First-principles data

amorphous gallium zinc oxide with an atomic Ga:Zn ratio of 1:5, O atom (of a hydroxyl; neighbours Zn at 1.92 Å (which has 4 O), Zn at 2.08 Å (5 O), Zn at 2.09 Å (4 O); H at 1.003 Å; 1.0 Å from the defect) at interstitial H (charge +1; as a hydroxyl; nearest metals Zn at 2.5 Å, Zn at 2.6 Å, Zn at 2.6 Å, Zn at 2.7 Å and Zn at 2.7 Å)
functional: HSE06 ΔSCF on r²SCAN geometries
remark: a learned potential made the glass; includes a lasting rearrangement of the glass; without the cell's charged background, about 0.2 eV higher per unit of positive charge
O 1s core-level shift (CLS) from the mean O binding energy in the pristine film: 1.46 eV